Calculated properties

surface reaction WO2F_ads → WOF_ads + O_ads on single-crystal W(110)
functional: optB88-vdW//rev-vdW-DF2
remark: this method puts whole depositions too far uphill
reaction energy relative to isolated adsorbed species, without coadsorbate interactions: -0.70 eV

OSG network (SiCOH) of composition Si32C16O48H32 whose bridging units are 25% CH2, reaction Si-C + HF → Si-F + H-C of one molecule with one Si-C bond, scission of a representative 1.86 Å bond, with 2 O and 2 C around the attacked silicon and 2 H and 2 Si around the leaving carbon, whose other bonds lie 108°, 110° and 118° from it
functional: PBE0-D3(BJ) on r2SCAN+rVV10 geometries
remark: the same calculation in r2SCAN+rVV10 missed its lab check on reaction energies; the glass is a bond-switching model
E(product) − E(empty glass) − E(free molecule): -0.72 eV